DFT results

Formula; Space group; Case; Functional; Unit-cell parameter a [angstrom]; Unit-cell parameter c [angstrom]; Mass per unit volume [g/cm3]; Average distance from each atom to its closest neighbor [angstrom]; Shortest Ba–X distance (X in the first shell) [angstrom]; Largest Ba–ligand distance in the first coordination shell [angstrom]
rhombohedral BaNiCl6; No. 166; at a pressure of 2 GPa; r2SCAN; 9.046; 7.757; 3.704; 2.337; 3.157; 3.878